Relaxed structures from a DFT study of Zr on Ti's site at the top of the slip by 1/3[-12-10] on (10-10) in Ti (P63/mmc)

They can include metastable forms and reference structures, such as a clean host or a free molecule. Learned potentials proposed many of the starting structures, and made any amorphous part.

A guest at one site (Ti143Zr), relaxed in r2SCAN with the slip held:
144
Lattice="5.8718 -9.2776 0 5.8718 9.2776 0 0.4404 0 23.0666" pbc="T T T"
Ti 5.871 -5.8 0.772
Ti 2.937 -1.16 0.775
Ti 5.871 -1.162 0.77
Ti 8.808 -1.16 0.77
Ti 2.937 3.479 0.775
Ti 5.871 3.481 0.77
Ti 8.808 3.479 0.77
Ti 5.871 8.119 0.772
Ti 4.404 -3.478 1.638
Ti 7.34 -3.486 1.635
Ti 1.47 1.16 1.636
Ti 4.405 1.16 1.64
Ti 7.335 1.16 1.63
Ti 10.277 1.16 1.636
Ti 4.404 5.797 1.638
Ti 7.34 5.805 1.635
Ti 4.404 -5.794 3.312
Ti 7.338 -5.806 3.314
Ti 1.466 -1.152 3.314
Ti 4.406 -1.157 3.317
Ti 7.339 -1.166 3.295
Ti 10.276 -1.164 3.312
Ti 4.406 3.476 3.317
Ti 7.339 3.486 3.295
Ti 5.865 -8.118 4.195
Ti 2.931 -3.463 4.193
Ti 5.877 -3.485 4.195
Ti 8.802 -3.495 4.193
Ti 2.938 1.16 4.204
Ti 5.887 1.16 4.197
Ti 8.798 1.16 4.172
Ti 5.877 5.804 4.195
Ti 5.876 -5.8 5.843
Ti 5.878 -1.172 5.825
Ti 8.8 -1.165 5.802
Ti 5.878 3.491 5.825
Ti 8.8 3.484 5.802
Ti 5.876 8.12 5.843
Ti 2.933 -1.155 5.86
Ti 2.933 3.475 5.86
Ti 4.395 -3.486 6.74
Ti 4.438 1.16 6.739
Ti 10.242 1.16 6.722
Ti 4.395 5.806 6.74
Ti 7.349 -3.488 6.778
Ti 1.455 1.16 6.754
Ti 7.351 1.16 6.77
Ti 7.349 5.807 6.778
Ti 4.364 -5.786 8.288
Ti 4.447 -1.181 8.295
Ti 7.37 -1.171 8.333
Ti 10.236 -1.172 8.288
Ti 4.447 3.501 8.295
Ti 7.37 3.491 8.333
Ti 7.305 -5.788 8.392
Ti 1.433 -1.171 8.392
Ti 5.764 -8.118 9.265
Ti 5.851 -3.483 9.339
Ti 5.851 5.802 9.339
Ti 8.822 -3.519 9.437
Ti 2.95 -3.439 9.437
Ti 5.948 1.16 9.385
Ti 8.817 1.16 9.406
Zr 2.972 1.16 9.483
Ti 4.83 -5.808 10.941
Ti 10.702 -1.15 10.941
Ti 4.835 -1.179 10.974
Ti 7.77 -1.162 11.017
Ti 4.835 3.499 10.974
Ti 7.77 3.481 11.017
Ti 7.815 -5.756 11.131
Ti 1.943 -1.202 11.131
Ti 6.318 -8.118 11.978
Ti 6.3 -3.483 12.031
Ti 6.3 5.803 12.031
Ti 3.395 -3.493 12.091
Ti 9.267 -3.465 12.091
Ti 6.286 1.16 12.065
Ti 9.236 1.16 12.065
Ti 3.395 1.16 12.18
Ti 6.296 -5.81 13.614
Ti 6.305 -1.168 13.614
Ti 9.247 -1.156 13.627
Ti 6.305 3.488 13.614
Ti 9.247 3.476 13.627
Ti 6.296 8.13 13.614
Ti 3.401 -1.173 13.672
Ti 3.401 3.492 13.672
Ti 7.774 -3.489 14.546
Ti 7.775 1.16 14.55
Ti 10.712 1.16 14.536
Ti 7.774 5.809 14.546
Ti 4.852 -3.488 14.568
Ti 1.905 1.16 14.556
Ti 4.853 1.16 14.592
Ti 4.852 5.807 14.568
Ti 4.845 -5.806 16.192
Ti 7.774 -5.798 16.195
Ti 1.902 -1.16 16.195
Ti 4.854 -1.165 16.209
Ti 7.776 -1.162 16.183
Ti 10.717 -1.152 16.192
Ti 4.854 3.484 16.209
Ti 7.776 3.482 16.183
Ti 6.312 -8.118 17.078
Ti 3.375 -3.479 17.073
Ti 6.314 -3.483 17.086
Ti 9.247 -3.479 17.073
Ti 3.373 1.16 17.081
Ti 6.318 1.16 17.093
Ti 9.244 1.16 17.074
Ti 6.314 5.802 17.086
Ti 9.246 -1.16 18.748
Ti 9.246 3.479 18.748
Ti 6.311 -5.802 18.754
Ti 3.375 -1.161 18.754
Ti 6.317 -1.162 18.756
Ti 3.375 3.48 18.754
Ti 6.317 3.482 18.756
Ti 6.311 8.121 18.754
Ti 4.844 -3.479 19.616
Ti 7.781 -3.482 19.619
Ti 1.909 1.16 19.619
Ti 4.845 1.16 19.618
Ti 7.782 1.16 19.621
Ti 10.713 1.16 19.614
Ti 4.844 5.798 19.616
Ti 7.781 5.801 19.619
Ti 4.843 -5.799 21.297
Ti 7.78 -5.799 21.302
Ti 1.908 -1.159 21.302
Ti 4.844 -1.16 21.299
Ti 7.782 -1.161 21.3
Ti 10.715 -1.159 21.297
Ti 4.844 3.48 21.299
Ti 7.782 3.48 21.3
Ti 6.311 -8.118 22.155
Ti 3.377 -3.477 22.157
Ti 6.311 -3.48 22.155
Ti 9.249 -3.481 22.157
Ti 3.377 1.16 22.159
Ti 6.311 1.16 22.156
Ti 9.249 1.16 22.156
Ti 6.311 5.8 22.155

A guest at one site (Ti143Zr, net moment 0.1 μB), relaxed in r2SCAN with the slip held:
144
Lattice="5.8718 -9.2776 0 5.8718 9.2776 0 0.4404 0 23.0666" pbc="T T T"
Ti 5.872 -5.799 0.768
Ti 2.936 -1.16 0.772
Ti 5.871 -1.161 0.768
Ti 8.808 -1.159 0.772
Ti 2.937 3.479 0.771
Ti 5.872 3.479 0.763
Ti 8.807 3.479 0.769
Ti 5.871 8.12 0.768
Ti 4.405 -3.481 1.636
Ti 7.339 -3.48 1.634
Ti 1.467 1.16 1.634
Ti 4.407 1.159 1.636
Ti 7.336 1.157 1.635
Ti 10.277 1.161 1.636
Ti 4.407 5.8 1.636
Ti 7.336 5.801 1.635
Ti 4.407 -5.799 3.311
Ti 7.338 -5.799 3.307
Ti 1.464 -1.154 3.308
Ti 4.406 -1.162 3.309
Ti 7.336 -1.166 3.308
Ti 10.278 -1.158 3.309
Ti 4.409 3.479 3.303
Ti 7.336 3.479 3.294
Ti 5.871 -8.119 4.2
Ti 2.927 -3.478 4.185
Ti 5.871 -3.478 4.2
Ti 8.813 -3.478 4.189
Ti 2.941 1.158 4.189
Ti 5.877 1.158 4.202
Ti 8.798 1.159 4.185
Ti 5.877 5.801 4.202
Ti 5.868 -5.799 5.833
Ti 2.934 -1.167 5.821
Ti 5.868 -1.155 5.843
Ti 8.806 -1.152 5.821
Ti 2.949 3.479 5.808
Ti 5.88 3.479 5.828
Ti 8.8 3.479 5.81
Ti 5.868 8.113 5.843
Ti 4.393 -3.483 6.742
Ti 7.356 -3.449 6.742
Ti 1.484 1.129 6.742
Ti 10.265 1.164 6.742
Ti 4.388 1.162 6.766
Ti 7.349 1.159 6.789
Ti 4.388 5.796 6.766
Ti 7.349 5.799 6.789
Ti 4.325 -5.799 8.304
Ti 4.382 -1.155 8.297
Ti 10.254 -1.165 8.297
Ti 4.47 3.479 8.302
Ti 7.354 3.479 8.346
Ti 7.345 -1.174 8.376
Ti 1.473 -1.146 8.376
Zr 7.371 -5.799 8.46
Ti 5.795 -8.165 9.313
Ti 5.795 -3.432 9.313
Ti 2.941 -3.453 9.427
Ti 5.877 1.135 9.352
Ti 8.813 1.133 9.427
Ti 5.877 5.823 9.352
Ti 8.874 -3.428 9.498
Ti 3.003 1.109 9.498
Ti 4.832 -5.799 10.951
Ti 4.823 -1.172 10.957
Ti 10.695 -1.148 10.957
Ti 4.809 3.479 10.954
Ti 7.765 3.479 11.027
Ti 1.933 -1.161 11.084
Ti 7.805 -1.158 11.084
Ti 7.835 -5.799 11.193
Ti 6.311 -8.117 11.989
Ti 6.311 -3.48 11.989
Ti 6.29 1.155 12.038
Ti 6.29 5.804 12.038
Ti 3.374 -3.483 12.076
Ti 9.274 -3.468 12.125
Ti 3.402 1.149 12.125
Ti 9.246 1.164 12.076
Ti 6.293 -5.799 13.613
Ti 6.299 -1.171 13.615
Ti 6.301 3.479 13.604
Ti 9.244 3.479 13.629
Ti 6.299 8.129 13.615
Ti 3.388 -1.168 13.657
Ti 9.26 -1.152 13.657
Ti 3.414 3.479 13.673
Ti 4.847 -3.484 14.544
Ti 7.774 -3.486 14.538
Ti 1.902 1.167 14.538
Ti 7.772 1.154 14.544
Ti 10.719 1.165 14.544
Ti 7.772 5.804 14.544
Ti 4.856 1.151 14.579
Ti 4.856 5.807 14.579
Ti 4.844 -5.799 16.19
Ti 7.776 -5.799 16.193
Ti 1.902 -1.156 16.187
Ti 4.85 -1.169 16.202
Ti 7.774 -1.163 16.187
Ti 10.722 -1.151 16.202
Ti 4.858 3.479 16.208
Ti 7.772 3.479 16.179
Ti 6.314 -8.115 17.076
Ti 3.372 -3.48 17.068
Ti 6.314 -3.482 17.076
Ti 9.246 -3.479 17.07
Ti 3.374 1.159 17.07
Ti 6.317 1.157 17.088
Ti 9.244 1.16 17.068
Ti 6.317 5.802 17.088
Ti 3.374 -1.161 18.748
Ti 9.246 -1.159 18.748
Ti 3.376 3.479 18.749
Ti 9.245 3.479 18.744
Ti 6.311 -5.799 18.751
Ti 6.314 -1.164 18.754
Ti 6.317 3.479 18.754
Ti 6.314 8.122 18.754
Ti 4.842 -3.479 19.611
Ti 7.781 -3.481 19.614
Ti 1.909 1.161 19.614
Ti 4.844 1.159 19.613
Ti 7.781 1.158 19.617
Ti 10.714 1.16 19.611
Ti 4.844 5.799 19.613
Ti 7.781 5.8 19.617
Ti 4.842 -5.799 21.294
Ti 7.781 -5.799 21.297
Ti 1.909 -1.158 21.298
Ti 4.843 -1.161 21.296
Ti 7.781 -1.162 21.298
Ti 10.715 -1.159 21.296
Ti 4.844 3.479 21.295
Ti 7.782 3.479 21.296
Ti 6.311 -8.117 22.151
Ti 3.376 -3.478 22.155
Ti 6.311 -3.48 22.151
Ti 9.249 -3.48 22.155
Ti 3.377 1.16 22.155
Ti 6.312 1.158 22.152
Ti 9.248 1.159 22.155
Ti 6.312 5.8 22.152

A guest at one site (Ti143Zr), relaxed in r2SCAN with the slip held:
144
Lattice="5.8718 -9.2776 0 5.8718 9.2776 0 0.4404 0 23.0666" pbc="T T T"
Ti 5.871 -5.802 0.77
Ti 2.936 -1.156 0.773
Ti 5.873 -1.164 0.764
Ti 8.807 -1.163 0.767
Ti 2.936 3.475 0.773
Ti 5.873 3.483 0.764
Ti 8.807 3.482 0.767
Ti 5.871 8.121 0.77
Ti 4.405 -3.479 1.631
Ti 7.339 -3.486 1.635
Ti 1.466 1.16 1.637
Ti 4.416 1.16 1.632
Ti 7.338 1.16 1.627
Ti 10.269 1.16 1.633
Ti 4.405 5.799 1.631
Ti 7.339 5.805 1.635
Ti 4.406 -5.794 3.304
Ti 7.336 -5.797 3.322
Ti 1.464 -1.161 3.322
Ti 4.407 -1.163 3.304
Ti 7.338 -1.161 3.295
Ti 10.278 -1.164 3.304
Ti 4.407 3.482 3.304
Ti 7.338 3.48 3.295
Ti 5.848 -8.118 4.177
Ti 2.934 -3.488 4.187
Ti 5.874 -3.469 4.196
Ti 8.805 -3.47 4.187
Ti 2.958 1.16 4.163
Ti 5.885 1.16 4.199
Ti 8.798 1.16 4.185
Ti 5.874 5.788 4.196
Ti 5.836 -5.762 5.824
Ti 2.971 -1.193 5.811
Ti 5.889 -1.169 5.846
Ti 8.791 -1.164 5.829
Ti 2.971 3.513 5.811
Ti 5.889 3.489 5.846
Ti 8.791 3.484 5.829
Ti 5.836 8.082 5.824
Ti 4.449 1.16 6.73
Ti 10.218 1.16 6.735
Ti 4.388 -3.48 6.767
Ti 7.351 -3.488 6.78
Zr 1.48 1.16 6.814
Ti 7.349 1.16 6.775
Ti 4.388 5.8 6.767
Ti 7.351 5.807 6.78
Ti 4.406 -5.808 8.302
Ti 10.278 -1.151 8.302
Ti 4.38 -1.149 8.296
Ti 4.38 3.469 8.296
Ti 7.348 -5.744 8.438
Ti 1.477 -1.214 8.438
Ti 7.353 -1.156 8.369
Ti 7.353 3.476 8.369
Ti 5.841 -3.462 9.325
Ti 5.86 1.16 9.338
Ti 5.841 5.781 9.325
Ti 5.836 -8.118 9.384
Ti 8.822 1.16 9.441
Ti 2.957 -3.49 9.456
Ti 8.829 -3.468 9.456
Ti 2.987 1.16 9.51
Ti 4.819 -1.163 10.947
Ti 4.819 3.482 10.947
Ti 4.824 -5.794 10.955
Ti 10.696 -1.164 10.955
Ti 7.808 -5.799 11.101
Ti 1.936 -1.159 11.101
Ti 7.797 -1.159 11.068
Ti 7.797 3.478 11.068
Ti 6.294 -8.118 12.035
Ti 6.305 -3.481 12.011
Ti 6.291 1.16 12.019
Ti 6.305 5.8 12.011
Ti 3.394 -3.485 12.099
Ti 9.265 -3.473 12.099
Ti 3.388 1.16 12.114
Ti 9.255 1.16 12.084
Ti 6.298 -5.794 13.618
Ti 6.299 -1.161 13.608
Ti 9.26 -1.156 13.644
Ti 6.299 3.481 13.608
Ti 9.26 3.475 13.644
Ti 6.298 8.114 13.618
Ti 3.392 -1.164 13.652
Ti 3.392 3.484 13.652
Ti 7.777 -3.479 14.541
Ti 1.901 1.16 14.544
Ti 7.772 1.16 14.54
Ti 7.777 5.798 14.541
Ti 4.85 -3.48 14.561
Ti 4.85 1.16 14.565
Ti 10.72 1.16 14.562
Ti 4.85 5.799 14.561
Ti 4.848 -5.798 16.199
Ti 7.775 -5.798 16.187
Ti 1.903 -1.16 16.187
Ti 4.851 -1.161 16.199
Ti 7.775 -1.159 16.183
Ti 10.72 -1.16 16.199
Ti 4.851 3.48 16.199
Ti 7.775 3.479 16.183
Ti 6.313 -8.118 17.081
Ti 3.374 -3.479 17.07
Ti 6.316 -3.48 17.08
Ti 9.246 -3.48 17.07
Ti 3.373 1.16 17.071
Ti 6.315 1.16 17.083
Ti 9.244 1.16 17.069
Ti 6.316 5.799 17.08
Ti 3.375 -1.16 18.748
Ti 9.246 -1.159 18.746
Ti 3.375 3.479 18.748
Ti 9.246 3.479 18.746
Ti 6.314 -5.798 18.752
Ti 6.314 -1.161 18.751
Ti 6.314 3.48 18.751
Ti 6.314 8.118 18.752
Ti 4.843 -3.479 19.611
Ti 7.782 -3.481 19.615
Ti 1.909 1.16 19.615
Ti 4.844 1.16 19.612
Ti 7.78 1.16 19.614
Ti 10.715 1.16 19.612
Ti 4.843 5.799 19.611
Ti 7.782 5.8 19.615
Ti 4.843 -5.798 21.295
Ti 7.781 -5.799 21.298
Ti 1.909 -1.159 21.298
Ti 4.843 -1.16 21.295
Ti 7.781 -1.16 21.295
Ti 10.715 -1.16 21.295
Ti 4.843 3.479 21.295
Ti 7.781 3.48 21.295
Ti 6.312 1.16 22.15
Ti 6.311 -8.118 22.152
Ti 3.376 -3.477 22.155
Ti 6.313 -3.481 22.151
Ti 9.248 -3.482 22.155
Ti 3.377 1.16 22.154
Ti 9.249 1.16 22.151
Ti 6.313 5.801 22.151

A guest at one site (Ti143Zr), relaxed in r2SCAN with the slip held:
144
Lattice="5.8718 -9.2776 0 5.8718 9.2776 0 0.4404 0 23.0666" pbc="T T T"
Ti 5.821 -5.799 0.794
Ti 5.872 -1.16 0.763
Ti 8.808 -1.179 0.775
Ti 2.936 -1.141 0.775
Zr 2.936 3.479 0.768
Ti 5.923 3.479 0.793
Ti 8.808 3.479 0.786
Ti 5.872 8.118 0.763
Ti 4.388 -3.471 1.642
Ti 7.356 1.152 1.642
Ti 10.26 1.152 1.642
Ti 7.356 5.806 1.642
Ti 7.294 -3.444 1.677
Ti 1.423 1.124 1.677
Ti 4.449 1.125 1.677
Ti 4.449 5.833 1.677
Ti 4.399 -5.799 3.325
Ti 1.466 -1.173 3.327
Ti 4.406 -1.173 3.327
Ti 7.338 -1.146 3.327
Ti 10.278 -1.146 3.327
Ti 7.344 3.479 3.325
Ti 7.305 -5.799 3.36
Ti 4.439 3.479 3.36
Ti 5.872 -8.124 4.226
Ti 2.936 -3.482 4.223
Ti 5.872 -3.473 4.226
Ti 8.808 -3.476 4.19
Ti 2.936 1.156 4.19
Ti 5.872 1.154 4.226
Ti 8.808 1.162 4.223
Ti 5.872 5.804 4.226
Ti 2.936 -1.152 5.848
Ti 8.808 -1.167 5.848
Ti 2.936 3.479 5.849
Ti 5.857 -5.799 5.858
Ti 5.872 -1.159 5.859
Ti 5.886 3.479 5.86
Ti 8.808 3.479 5.86
Ti 5.872 8.117 5.859
Ti 4.401 -3.474 6.785
Ti 7.34 -3.483 6.775
Ti 1.468 1.164 6.775
Ti 4.403 1.164 6.775
Ti 7.343 1.156 6.786
Ti 10.273 1.155 6.785
Ti 4.403 5.794 6.775
Ti 7.343 5.803 6.786
Ti 4.403 -5.799 8.35
Ti 7.34 -5.799 8.347
Ti 1.47 -1.157 8.349
Ti 4.402 -1.156 8.347
Ti 7.342 -1.163 8.349
Ti 10.273 -1.164 8.347
Ti 4.403 3.479 8.348
Ti 7.342 3.479 8.355
Ti 5.873 -8.119 9.383
Ti 2.938 -3.477 9.392
Ti 5.873 -3.478 9.383
Ti 8.807 -3.481 9.382
Ti 2.935 1.161 9.382
Ti 5.869 1.159 9.381
Ti 8.81 1.158 9.392
Ti 5.869 5.799 9.381
Ti 4.843 -5.799 11.008
Ti 7.778 -5.799 11.008
Ti 1.908 -1.158 11.011
Ti 4.844 -1.159 11.009
Ti 7.78 -1.161 11.011
Ti 10.716 -1.16 11.009
Ti 4.846 3.479 11.009
Ti 7.783 3.479 11.016
Ti 6.311 -8.118 12.046
Ti 6.311 -3.479 12.046
Ti 9.248 -3.479 12.045
Ti 3.376 1.16 12.045
Ti 6.313 1.159 12.045
Ti 6.313 5.799 12.045
Ti 3.376 -3.477 12.051
Ti 9.248 1.158 12.051
Ti 6.311 -5.799 13.613
Ti 3.376 -1.158 13.616
Ti 6.312 -1.159 13.614
Ti 9.248 -1.161 13.616
Ti 3.376 3.479 13.61
Ti 6.313 3.479 13.614
Ti 9.249 3.479 13.614
Ti 6.312 8.118 13.614
Ti 4.843 -3.478 14.542
Ti 7.78 -3.479 14.539
Ti 1.908 1.159 14.539
Ti 4.844 1.16 14.539
Ti 7.781 1.159 14.542
Ti 10.715 1.159 14.542
Ti 4.844 5.798 14.539
Ti 7.781 5.799 14.542
Ti 4.842 -5.799 16.176
Ti 7.781 -5.799 16.175
Ti 1.908 -1.159 16.179
Ti 4.845 -1.159 16.179
Ti 7.78 -1.16 16.179
Ti 10.717 -1.161 16.179
Ti 4.843 3.479 16.175
Ti 7.782 3.479 16.176
Ti 6.31 -8.117 17.064
Ti 3.376 -3.478 17.07
Ti 6.31 -3.48 17.064
Ti 9.248 -3.475 17.065
Ti 3.376 1.155 17.065
Ti 6.314 1.161 17.063
Ti 9.248 1.159 17.07
Ti 6.314 5.798 17.063
Ti 6.311 -5.799 18.729
Ti 3.376 -1.159 18.747
Ti 6.312 -1.159 18.731
Ti 9.248 -1.161 18.747
Ti 3.376 3.479 18.727
Ti 6.313 3.479 18.73
Ti 9.248 3.479 18.736
Ti 6.312 8.118 18.731
Ti 4.845 -3.484 19.612
Ti 7.771 -3.47 19.602
Ti 1.899 1.151 19.602
Ti 4.853 1.151 19.602
Ti 7.78 1.165 19.612
Ti 10.716 1.165 19.612
Ti 4.853 5.807 19.602
Ti 7.78 5.793 19.612
Ti 7.771 -5.799 21.237
Ti 4.853 3.479 21.238
Ti 4.84 -5.799 21.293
Ti 1.898 -1.176 21.291
Ti 4.854 -1.177 21.291
Ti 7.77 -1.143 21.291
Ti 10.726 -1.143 21.291
Ti 7.784 3.479 21.294
Ti 9.248 -3.435 22.102
Ti 3.376 1.116 22.102
Ti 6.334 -8.111 22.166
Ti 3.376 -3.485 22.172
Ti 6.334 -3.486 22.166
Ti 6.291 1.167 22.166
Ti 9.248 1.165 22.172
Ti 6.291 5.792 22.166

A guest at one site (Ti143Zr), relaxed in r2SCAN with the slip held:
144
Lattice="5.8718 -9.2776 0 5.8718 9.2776 0 0.4404 0 23.0666" pbc="T T T"
Ti 5.838 -5.799 0.816
Ti 2.937 -1.172 0.784
Ti 5.87 -1.147 0.784
Ti 8.809 -1.147 0.784
Ti 2.97 3.479 0.816
Ti 5.876 3.479 0.784
Ti 8.803 3.479 0.784
Ti 5.87 8.105 0.784
Ti 7.34 -3.477 1.631
Ti 1.468 1.158 1.631
Ti 4.404 -3.473 1.663
Ti 4.404 1.154 1.663
Ti 7.34 1.161 1.66
Ti 10.276 1.154 1.663
Ti 4.404 5.804 1.663
Ti 7.34 5.797 1.66
Ti 4.392 -5.799 3.331
Ti 7.34 -5.799 3.324
Ti 1.468 -1.153 3.321
Ti 4.404 -1.16 3.332
Ti 7.34 -1.167 3.321
Ti 10.276 -1.16 3.332
Ti 4.416 3.479 3.331
Ti 7.34 3.479 3.332
Ti 5.871 -8.114 4.209
Ti 2.934 -3.475 4.216
Ti 5.871 -3.483 4.209
Ti 8.808 -3.483 4.209
Ti 2.936 1.164 4.209
Ti 5.874 1.156 4.216
Ti 8.806 1.156 4.216
Ti 5.874 5.802 4.216
Ti 5.871 -5.799 5.85
Ti 2.934 -1.157 5.85
Ti 8.805 -1.163 5.85
Ti 5.874 -1.162 5.85
Ti 2.937 3.479 5.85
Ti 5.873 3.479 5.855
Ti 8.807 3.479 5.854
Ti 5.874 8.12 5.85
Ti 4.404 -3.478 6.775
Ti 7.339 -3.48 6.774
Ti 1.468 1.161 6.774
Ti 4.404 1.159 6.775
Ti 7.34 1.159 6.78
Ti 10.276 1.159 6.775
Ti 4.404 5.799 6.775
Ti 7.34 5.799 6.78
Ti 4.405 -5.799 8.343
Ti 7.34 -5.799 8.343
Ti 1.467 -1.158 8.344
Ti 4.403 -1.159 8.344
Ti 7.339 -1.161 8.344
Ti 10.275 -1.16 8.344
Ti 4.404 3.479 8.346
Ti 7.341 3.479 8.347
Ti 5.872 -8.118 9.381
Ti 2.937 -3.478 9.382
Ti 5.872 -3.479 9.381
Ti 8.807 -3.479 9.379
Ti 2.935 1.159 9.379
Ti 5.871 1.159 9.381
Ti 8.809 1.159 9.382
Ti 5.871 5.799 9.381
Ti 4.843 -5.799 11.004
Ti 7.779 -5.799 11.002
Ti 1.909 -1.158 11.006
Ti 4.845 -1.16 11.006
Ti 7.781 -1.162 11.006
Ti 10.717 -1.16 11.006
Ti 4.845 3.479 11.007
Ti 7.78 3.479 11.005
Ti 6.311 -8.119 12.042
Ti 3.375 -3.478 12.045
Ti 6.311 -3.479 12.042
Ti 9.248 -3.479 12.041
Ti 3.376 1.159 12.041
Ti 6.314 1.159 12.044
Ti 9.247 1.159 12.045
Ti 6.314 5.799 12.044
Ti 6.313 -5.799 13.607
Ti 3.376 -1.159 13.611
Ti 6.312 -1.159 13.611
Ti 9.248 -1.16 13.611
Ti 3.375 3.479 13.607
Ti 6.315 3.479 13.608
Ti 9.246 3.479 13.607
Ti 6.312 8.118 13.611
Ti 4.842 -3.48 14.537
Ti 7.78 -3.474 14.537
Ti 1.908 1.155 14.537
Ti 4.846 1.16 14.536
Ti 7.78 1.159 14.544
Ti 10.714 1.16 14.537
Ti 4.846 5.798 14.536
Ti 7.78 5.799 14.544
Ti 4.843 -5.799 16.167
Ti 7.78 -5.799 16.164
Ti 1.908 -1.159 16.185
Ti 4.844 -1.159 16.169
Ti 7.78 -1.16 16.185
Ti 10.716 -1.16 16.169
Ti 4.845 3.479 16.167
Ti 7.78 3.479 16.175
Ti 6.304 -8.126 17.06
Ti 3.377 -3.484 17.069
Ti 6.304 -3.471 17.06
Ti 9.257 -3.471 17.06
Ti 3.385 1.152 17.06
Ti 6.312 1.165 17.069
Ti 9.249 1.165 17.069
Ti 6.312 5.794 17.069
Ti 6.305 -5.799 18.686
Ti 3.386 -1.176 18.739
Ti 6.302 -1.143 18.739
Ti 9.258 -1.143 18.739
Ti 3.384 3.479 18.686
Ti 6.316 3.479 18.742
Ti 9.244 3.479 18.742
Ti 6.302 8.101 18.739
Ti 4.865 -3.487 19.622
Ti 7.78 -3.434 19.561
Ti 1.908 1.114 19.561
Ti 4.823 1.167 19.622
Ti 7.78 1.166 19.627
Ti 10.737 1.167 19.622
Ti 4.823 5.791 19.622
Ti 7.78 5.792 19.627
Ti 4.794 -5.799 21.318
Zr 7.78 -5.799 21.29
Ti 4.844 -1.16 21.286
Ti 7.78 -1.176 21.297
Ti 10.716 -1.16 21.286
Ti 1.908 -1.144 21.297
Ti 4.894 3.479 21.317
Ti 7.78 3.479 21.31
Ti 6.269 -8.154 22.191
Ti 3.362 -3.472 22.158
Ti 6.269 -3.443 22.191
Ti 9.291 -3.443 22.191
Ti 3.42 1.124 22.191
Ti 6.326 1.153 22.158
Ti 9.234 1.153 22.158
Ti 6.326 5.805 22.158
